Calculated properties

Compound & Symmetry & System & Functional & Remark & Result \\
\hline
cubic silicon carbide & F-43m & (111) nanotwin three interplanar spacings thick, both interfaces combined & r2SCAN & not checked against measurements & planar fault energy -3.8 mJ/m²; unrelaxed fault energy -1.8 mJ/m² \\
CuAu & P4/mmm & antiphase boundary on (111), with a shift of 1/2[10-1] & LDA on r2SCAN geometries & the same calculation in r2SCAN missed its lab check & planar fault energy 52.7 mJ/m² \\
cubic zinc selenide & F-43m & extrinsic (extra-plane) stacking fault on (111) & LDA on r2SCAN geometries & not checked against measurements & planar fault energy 22.2 mJ/m² \\
AlAs & F-43m & coherent twin boundary on (111), a rotation twin, under 3% compressive strain along the plane's normal, counting the work against that constant stress & PBEsol on r2SCAN geometries & not checked against measurements & planar fault energy 11.9 mJ/m² \\
cubic zinc sulfide & F-43m & intrinsic stacking fault (ISF) on (111), electron concentration 10×10²⁰ cm⁻³ & HSE06 on r2SCAN geometries & not checked against measurements; the cell has little or no gap & planar fault energy 13.5 mJ/m² \\
BeTe & F-43m & antiphase boundary on (110) & PBEsol on r2SCAN geometries & not checked against measurements & planar fault energy 1788 mJ/m² \\
hexagonal gallium arsenide & P63mc & (11-20) inversion domain boundary with the IDB* structure & LDA on r2SCAN geometries & not checked against measurements & planar fault energy 255 mJ/m² \\
cubic boron nitride & F-43m & intrinsic stacking fault (ISF) on (111), electron concentration 10×10²⁰ cm⁻³ & r2SCAN & not checked against measurements & planar fault energy 268 mJ/m² \\